Computed values

- BaCoInO$_{4}$ [Pc, No. 7]: r2SCAN+U E$_{form}$ -1.97 eV atom⁻¹